Calculations on Sr2SI2 (P-3m1) with DFT (LDA) yield a lowest optical phonon at the zone centre (negative if imaginary) of 48.43 cm⁻¹.
With PET-OMat-S (machine-learned potential), we obtain for MoAlO4 (Cmmm) (on the lattice of MoInO4) a lowest optical phonon at the zone centre (negative if imaginary) of -188.8 cm⁻¹.
Calculations on rhombohedral Mn$_2$GaB$_6$ (R$\bar{3}$m, no. 166) with hybrid DFT (HSE06) yield a lowest optical phonon at the zone centre (negative if imaginary) of 135.5 cm⁻¹.
Calculations on tetragonal Pd$_2$CuIn (I4/mmm, no. 139) with DFT (PBEsol) yield a lowest optical phonon at the zone centre (negative if imaginary) of 124.0 cm⁻¹, a resistivity from phonons at 300 K (in the basal plane) of 4.481 μΩ cm, a resistivity from phonons at 300 K (along c) of 2.338 μΩ cm, an electron-phonon coupling constant λ of 0.137 and an electrons' mean free path at 300 K of 33.55 nm.
With rVV10, we obtain for trigonal TiPt$_2$Se$_6$ (P$\bar{3}$m1, no. 164) (pressure: 4 GPa) a lowest optical phonon at the zone centre (negative if imaginary) of 36.25 cm⁻¹.
Calculations on rhombohedral Cs$_4$SeTe (R$\bar{3}$m, no. 166) with PET-OMat-S (machine-learned potential) yield a lowest optical phonon at the zone centre (negative if imaginary) of 27.81 cm⁻¹.
With DFT (r2SCAN), we obtain for monoclinic CuAgHgSnSe$_2$Te$_2$ (C2, no. 5) a lowest optical phonon at the zone centre (negative if imaginary) of 20.90 cm⁻¹.
With rVV10, we obtain for rhombohedral ZnIn$_2$S$_4$ (R3m, no. 160) (biaxially strained by +1.5% in the (0001) plane, cell otherwise fixed) a lowest optical phonon at the zone centre (negative if imaginary) of 31.18 cm⁻¹.
Calculations on trigonal TlMgRhI$_6$ (P312, no. 149) with DFT (PBEsol) yield a lowest optical phonon at the zone centre (negative if imaginary) of 18.44 cm⁻¹.
With PET-MAD-S 1.6 (machine-learned potential), we obtain for CaCuZnAl (R3m) a lowest optical phonon at the zone centre (negative if imaginary) of 114.8 cm⁻¹.
Calculations on rhombohedral Zn$_5$SSe$_4$ (R3m, no. 160) with DFT (PBEsol) yield a lowest optical phonon at the zone centre (negative if imaginary) of 37.89 cm⁻¹.
Calculations on rhombohedral Sc$_2$AsO (R$\bar{3}$m, no. 166) with MACE-MPA-0 (machine-learned potential) yield a lowest optical phonon at the zone centre (negative if imaginary) of 93.96 cm⁻¹.
With DFT (PBEsol), we obtain for orthorhombic In$_3$P$_2$As (C222, no. 21) a lowest optical phonon at the zone centre (negative if imaginary) of 54.24 cm⁻¹, a mean lattice thermal conductivity at 300 K of 32.50 W/(m K) and a mean lattice thermal conductivity at 300 K with a single isotope of each element of 32.62 W/(m K).
Calculations on FeS (P4/nmm) with DFT (LDA) yield a lowest optical phonon at the zone centre (negative if imaginary) of 264.3 cm⁻¹.
Calculations on monoclinic Sc$_4$O$_4$I$_3$Br (Cm, no. 8) with rVV10 yield a lowest optical phonon at the zone centre (negative if imaginary) of 24.58 cm⁻¹.
With PET-OMAD-S (machine-learned potential), we obtain for BaSrBeAs2 (Cmc21) a lowest optical phonon at the zone centre (negative if imaginary) of 52.45 cm⁻¹.
Calculations on GeMo2SiSb2 (P-4m2) with PET-OMat-S (machine-learned potential) yield a lowest optical phonon at the zone centre (negative if imaginary) of 115.7 cm⁻¹.
Calculations on AgMgBO3 (P-1) with DFT (PBEsol) yield a lowest optical phonon at the zone centre (negative if imaginary) of 73.71 cm⁻¹, a mean electronic relative permittivity of 3.967 and a long-wavelength refractive index (mean over directions) of 1.992.
Calculations on tetragonal KBa$_2$SbO (P4/mmm, no. 123) with DFT (PBEsol) yield a lowest optical phonon at the zone centre (negative if imaginary) of 34.43 cm⁻¹.
Calculations on Ti3N (Cmmm) (on the lattice of Ti3O) with DFT (PBEsol) yield a lowest optical phonon at the zone centre (negative if imaginary) of 197.2 cm⁻¹, an electron-phonon coupling constant λ of 0.304 and an electrons' mean free path at 300 K of 5.854 nm.
With PET-MAD-S 1.6 (machine-learned potential), we obtain for stannite CuZn$_2$InS$_4$ (I$\bar{4}$2m, no. 121) a lowest optical phonon at the zone centre (negative if imaginary) of 77.10 cm⁻¹.
Calculations on rhombohedral SrCaBi$_2$O$_6$ (R3, no. 146) with DFT (PBEsol) yield a lowest optical phonon at the zone centre (negative if imaginary) of 93.64 cm⁻¹, a mean electronic relative permittivity of 5.138, a long-wavelength refractive index (mean over directions) of 2.267 and a birefringence (extraordinary less ordinary index) of 0.005.
Calculations on TeS (P1) (-3% biaxial strain in the (001) plane, other dimensions held) with DFT (r2SCAN) (remark: doubtful: it relaxed to a cell whose proportions differ from the given one's by over 8%) yield a lowest optical phonon at the zone centre (negative if imaginary) of 49.97 cm⁻¹, a mean electronic relative permittivity of 11.01 and a long-wavelength refractive index (mean over directions) of 3.318.
Calculations on cubic LiLaScCd (F$\bar{4}$3m, no. 216) with PET-OMat-S (machine-learned potential) yield a lowest optical phonon at the zone centre (negative if imaginary) of 97.18 cm⁻¹.